{"compound": "an O vacancy with added 2 F near the interface of amorphous Al2O3 on amorphous In3GaZn2O8", "system": "0.6 Å into the amorphous In3GaZn2O8 from interface 2", "method": "r²SCAN", "remark": "one site in one model; a lower structure may be missing; not checked against measurements", "passivation reaction energy (negative if exothermic) exchanging atoms with F2 molecules (Fermi level at mid-gap of amorphous In3GaZn2O8) [eV]": -7.23, "passivation reaction energy (negative if exothermic) from 2 HF, releasing H2 (Fermi level at mid-gap of amorphous In3GaZn2O8) [eV]": -1.59}
{"compound": "α-AlF₃(01-12) at the hexacoordinated surface site", "system": "ligand transfer F* + SiCl4 → Cl* + SiFCl3, which hands Cl to a top Al atom (originally bonded to 6 F), periodic surface cell, 1.92 nm² in area", "method": "r2SCAN+rVV10", "remark": "the saddle may be that of another motion", "zero-point correction to the activation barrier (from the adsorbed state) [eV]": -0.03, "zero-point correction to the transition-state energy (relative to the separated reactants) [eV]": 0.00}
{"compound": "the reactant complex of the gas-phase abstraction GaF3 + CH3 → GaF2 + CH3F", "system": "doublet", "method": "PBE0-D3(BJ)//ωB97X-D3(BJ)", "remark": "not checked against measurements", "enthalpy at 298 K relative to the separated reactants [kJ/mol]": -50.9}
{"compound": "H/Si₀.₅Ge₀.₅(100)-(2×1) at a coverage of one H on each dimer atom", "system": "etch step (*Ge)2(*GeH)Si(OH) + H2O(g) + H2O(g) → (*Ge)2Si(OH)2 + *GeH2 + H2O(g) (H2O breaking the Si-Ge dimer bond, with a second H2O as the proton's relay), at the Si atom initially bonded to one O (1.66 Å) and three Ge (2.39, 2.39, 2.46 Å), 2.46 Å bond cleaved, 1.22 nm² surface cell", "method": "HSE06-D3(BJ)//r2SCAN+rVV10", "remark": "its k-points omit Γ, so the gap may be too wide; one random arrangement of the alloy", "computed gap of the thin slab with its surface states (before the step) [eV]": 2.03, "highest occupied level of the slab (before the step, relative to vacuum) [eV]": -5.14, "lowest unoccupied level of the slab (before the step, relative to vacuum) [eV]": -3.10, "computed gap of the thin slab with its surface states (at the transition state) [eV]": 2.05, "computed gap of the thin slab with its surface states (after the step, with any gaseous product gone) [eV]": 2.07, "highest occupied level of the slab (after the step, with any gaseous product gone, relative to vacuum) [eV]": -5.15}
{"compound": "adsorbate-free Cu (111) facet", "system": "Si atom (bonded to 2 H, and to 3 Cu of the surface) of intact adsorbed Si3H8, areal coverage of 1.14 per square nanometer", "method": "r2SCAN on r2SCAN+rVV10 geometries", "remark": "partly dissociated, with a bond stretched by over 18%", "Bader charge of Si (ground state) [e]": 1.25, "Bader charge of Si (with the core hole, counting its charge) [e]": 0.23, "adsorbate's gain of Bader electrons with the core hole (which overstates the charge transfer)": 1.27}
{"compound": "GaN(0001) with OH on three of every four top Ga atoms and H₂O on the fourth, with adsorbed NH₃", "system": "coverage 0.95 × 10¹⁴ cm⁻², molecular state", "method": "r2SCAN+rVV10", "remark": "not checked against measurements; the slab has an unscreened polarization field; the surface is metastable, as it has a lower form; at best metastable, as a reacted form is lower in r2SCAN+rVV10", "adsorption energy (negative if bound) [eV]": -0.60}
{"compound": "unbroken, regular Si-O bond in the vicinity of the a-SiO₂-on-a-InGaZnO₄ interface (model no. 2)", "system": "0.8 Å into the amorphous SiO2 from interface 2, total charge 0, reaction: Si-O + H2O → Si-OH + H-O", "method": "r2SCAN+rVV10", "remark": "one path at one site in one model; an end point may not be fully relaxed; not checked against measurements", "energy of the initial state relative to the neutral site alone and H2O in the gas [eV]": -0.51}
{"compound": "one Li atom on free-standing monolayer h-BN with a six-atom hole (one ring) whose 6 rim atoms each carry one H", "method": "RPBE on r2SCAN+rVV10 geometries", "remark": "not checked against measurements", "barrier to pass through the sheet from where it lands [eV]": 0.39}
{"compound": "monoclinic ZrO2", "space_group": "P21/c", "system": "vacancy of Zr next to interstitial H, charge -3, atom: O with 1 H at 0.99 Å and 2 Zr at 2.09 to 2.18 Å, 1.0 Å from the defect", "method": "r2SCAN ΔSCF", "remark": "such values missed their lab check", "core-level O 1s binding-energy shift (relative to the same site in the perfect crystal) [eV]": 0.62, "core-level O 1s binding-energy shift (relative to the mean over O's sites in the perfect crystal) [eV]": 0.39, "initial-state part of the O 1s shift (relative to the same site in the perfect crystal) [eV]": -0.11, "final-state (screening) part of the O 1s shift (relative to the same site in the perfect crystal) [eV]": 0.73}
{"compound": "cubic CrGa₄", "space_group": "Im-3m", "system": "r2SCAN-optimized geometry", "method": "LAK", "mean Fermi velocity [×10⁵ m/s]": 4.83}
{"compound": "amorphous In-Ga-Zn oxide (In:Ga:Zn = 5:1:3)", "system": "O atom (bonded to 3 In and 1 Zn; 3.43 Å from the defect) at an O vacancy holding one H (charge +1; as H on metal; the missing O was bonded to 1 Ga and 2 Zn; nearest metals Ga at 1.9 Å, Zn at 2.0 Å, Zn at 2.3 Å, In at 3.0 Å and Ga at 3.4 Å)", "method": "LAK on r2SCAN geometries", "remark": "such values missed their lab check; a learned potential made the glass", "quadrupole coupling C_Q of ¹⁷O [MHz]": 2.52}
{"compound": "cyclo[CH₂CH₂CH₂CHCH] adsorbate on the Ni-terminated δ-Ni₂Si(100) facet (axes b < a < c)", "method": "RPBE//rev-vdW-DF2", "remark": "the same calculation in rev-vdW-DF2 missed its lab check", "adsorption energy (negative if bound) [eV]": -0.53, "formation energy (against CH4(g) and H2(g)) [eV]": 4.84}
{"compound": "In-Ga-Zn oxide (amorphous, 1:1:4 metal atomic ratio)", "system": "O atom (of a hydroxyl; neighbours Ga at 1.91 Å (which has 4 O), Zn at 2.06 Å (3 O), Zn at 2.46 Å (5 O); H at 0.983 Å; 0.98 Å from the defect) at interstitial H (charge -1; as a hydroxyl; nearest metals Ga at 2.4 Å, Zn at 2.5 Å, Zn at 2.6 Å, Ga at 2.8 Å and Ga at 3.0 Å)", "method": "r²SCAN", "remark": "not checked against measurements; a learned potential made the glass; it may ionize in a larger cell; metals trap two of the electrons, and in HSE06 such forms are almost never as stable as charge +1; without the cell's charged background, about 0.2 eV higher per unit of positive charge; with the core hole its sign may differ", "initial-state O 1s binding-energy shift (relative to its element's mean in the defect-free film) [eV]": 0.60, "initial-state O 1s binding-energy shift (relative to the same atom without the defect) [eV]": 0.00}
{"compound": "gaseous RhCl2(NH2)⁻", "system": "doublet, anion of: amidodichlororhodium", "method": "ωB97X-D3(BJ)", "Hirshfeld charge on the Rh atom [e]": 0.19, "Hirshfeld charge on each Cl atom [e]": -0.50, "Hirshfeld charge on the amido ligand [e]": -0.20, "Hirshfeld spin population on the Rh atom": 0.82, "Hirshfeld spin population on each Cl atom": 0.00, "Hirshfeld spin population on the amido ligand": 0.17}
{"compound": "tetragonal (P42/nmc) ZrO2 with N on 6.25% of the anion sites and compensating vacancies on 3.12% of the O sites", "system": "stress-free, Zr32O58N4 cell", "method": "DFT-LDA", "remark": "the same calculation in r2SCAN+rVV10 missed its lab check; the polar phase is strongly distorted; a more distorted form of the stress-free polar phase is lower", "energy relative to the polar Pca21 phase [meV per formula unit]": -37.8}
{"compound": "diamond cubic silicon", "space_group": "Fd-3m", "system": "substitutional nitrogen impurity complexed with a substitutional platinum impurity, charge 0, spin 1/2, about C1 symmetry, nucleus: Si with 4 Si at 2.35 to 2.38 Å, 3.81 Å from the atom with the most spin", "method": "PBEsol on HSE06 geometries", "remark": "this charge is never the stable one", "net spin on the atom (in its Voronoi cell) [electrons]": 0.036}
{"compound": "bare (0001) face of ruthenium", "system": "reaction Ru(EtCp)(NC4H4) → C11H12NRu* + H* (by C-H scission; Ru(EtCp)(NC4H4) = (ethylcyclopentadienyl)(pyrrolyl)ruthenium), 1.01 nm² slab cell, gas phase at 10 Pa", "method": "transition-state theory on rev-vdW-DF2//r2SCAN+rVV10", "remark": "this method missed its lab check on sticking probabilities; assumes that the H is carried off; crowded by its periodic images; the adsorbed molecule has a nearly broken bond; with estimated vibrations", "log10 of the net rate per site in s⁻¹, ignoring competing reactions (150 °C)": 4.1, "log10 of the net rate per site in s⁻¹, ignoring competing reactions (250 °C)": 4.2, "log10 of the net rate per site in s⁻¹, ignoring competing reactions (350 °C)": 4.1, "log10 of the net rate per site in s⁻¹, ignoring competing reactions (450 °C)": 4.1}
{"compound": "OH-terminated amorphous SiO₂ (4.1 OH nm⁻²)", "system": "benzoic acid adsorbed, 1.45 nm² of surface per supercell", "method": "r2SCAN+rVV10", "remark": "one patch of a glass that a learned potential made; the slab has a lower form", "change in the cell's dipole moment on adsorption (positive if its positive end points outward) [e Å]": -0.12, "zero-point correction to the adsorption energy [eV]": 0.08, "harmonic entropy of adsorption (250 °C, 1 bar) [J/(mol K)]": -213}
{"compound": "gas-phase dissociative electron attachment e⁻ + Si(nPr)Cl2 → SiCl2⁻ + nPr", "method": "ωB97M-V//ωB97X-D3(BJ)", "remark": "not checked against measurements", "thermochemical threshold energy at 0 K [eV]": 0.70}
{"compound": "gaseous SiH2(NMe2)2", "system": "name: bis(dimethylamino)silane", "method": "ωB97M-V//ωB97X-D3(BJ)", "N 2p share of the orbital emptied by vertical ionization [%]": 68, "H 1s share of the orbital emptied by vertical ionization [%]": 25, "root-mean-square radius of the orbital emptied by vertical ionization [Å]": 1.8}
{"compound": "CH₂NH₂* → CH₂NH* + H* on the Sc/Si-terminated ScSi(010) surface (lattice constants c < a < b)", "method": "RPBE//rev-vdW-DF2", "activation barrier from the adsorbed reactant [eV]": 1.16}
{"compound": "a stack of MoSe2, WSe2 and MoSe2 (bottom to top) in AbA CaC AbA stacking", "system": "sites lettered from the bottom, anions in capitals, strained to a common lattice", "method": "r2SCAN+rVV10", "remark": "not checked against measurements", "spacing between the facing atomic planes of layers 1 and 2 (from the bottom) [Å]": 3.263, "spacing between the facing atomic planes of layers 2 and 3 (from the bottom) [Å]": 3.263}
{"compound": "MoO₃ adsorbed on the Mo(111) surface", "method": "detailed balance with unit sticking on RPBE//rev-vdW-DF2", "remark": "the same calculation in rev-vdW-DF2 missed its lab check on binding energies", "log10 of the desorption rate constant in s⁻¹ (200 °C)": -50.8, "log10 of the desorption rate constant in s⁻¹ (300 °C)": -38.8, "log10 of the desorption rate constant in s⁻¹ (400 °C)": -30.4}
{"compound": "atomic F overlayer on the N-Ti co-terminated (100) face of TiN", "system": "slab area 1.07 × 10⁻¹⁴ cm² per cell", "method": "optB88-vdW//rev-vdW-DF2", "remark": "not checked against measurements; the surface itself rearranges; may be far too high, as forms that rebuild the surface were set aside", "mean formation energy per adsorbate (17.7 per nm², against F2(g)) [eV]": -3.37}